Simulation summary

| Formula | Space group | Case | Theory | Calculated band-gap energy [eV] |
|---|---|---|---|---|
| orthorhombic Fe<sub>3</sub>N<sub>2</sub> | Pnma | - | HISS | 0.0 |
| SrCaGe | P-62m | (10-10) surface, 13.9 Å film | r²SCAN | 0.0 |
| trigonal Mg<sub>2</sub>SrAs<sub>2</sub> | P-3m1 | (10-11)-oriented surface, 6.8 Å film | rSCAN | 1.9 |
| monoclinic NbSr<sub>2</sub>N<sub>3</sub> | C2/c | (001)-oriented surface, 6.2 Å film | HSE | 2.4 |